- amorphous HfO2 film surface with an areal OH density of 6.7/nm², reaction Hf(NEtMe)4 → HfC12H32N4(H)* (in which the surface's O-H bond parts, with what it took from the surface in brackets; Hf(NEtMe)4 = tetrakis(ethylmethylamido)hafnium) at a full inhibitor layer of bis(dimethylamino)dimethylsilane (bound by SiMe2(NMe2)2 + H* → SiC4H12N* + C2H7N; 1.7 per nm²), 10 Pa gas pressure, 1.19 nm² cell: transition-state theory on r²SCAN+rVV10 (remark: not checked against measurements; a product has no bond to the surface, and might desorb; one patch of a glass that a learned potential made; the product can fall back, so it assumes a further step that takes 1 s; with estimated vibrations) log₁₀ of the net reaction rate per surface site (s⁻¹) at 150 °C, side reactions ignored -12.0, log₁₀ of the net reaction rate per surface site (s⁻¹) at 250 °C, side reactions ignored -13.6, log₁₀ of the net reaction rate per surface site (s⁻¹) at 350 °C, side reactions ignored -14.7
- B-tantalum pentoxide, H replacing O (H(O)), site 8f (2 × Ta, mean bond length 1.92 Å): HSE06 (remark: this method missed its lab check on levels) emission bandwidth at room temperature for hole capture by a center of charge 0 0.66 eV
- Ru(0001) with a quarter monolayer of atomic oxygen adsorbed at hcp hollows in a (2×2) arrangement, C atom (bonded to 3 H and C) of intact adsorbed EtOH, adsorbed at a surface density of 0.99 × 10¹⁴ per cm²: r²SCAN on r²SCAN+rVV10 geometries (remark: the hole is probably overscreened in this small cell) C Bader charge (core-hole state, incl. hole charge) -1.12 e, core-hole-induced increase in the adsorbate's Bader electron count (overestimates CT) 0.23
- B-O bond cleavage in [BF3-OH]⁻ by HF in aqueous solution, direct mechanism with no adduct intermediate, 3 additional explicit waters, etchant concentration 1 mol/L: LC-ωPBE-D3(BJ)/SMD//B3LYP-D4 (remark: this method missed its lab check; the change with temperature is unreliable) lg(k/s⁻¹) per bond from Eyring theory at 80 °C and c(etchant) = 1 mol/L -5.7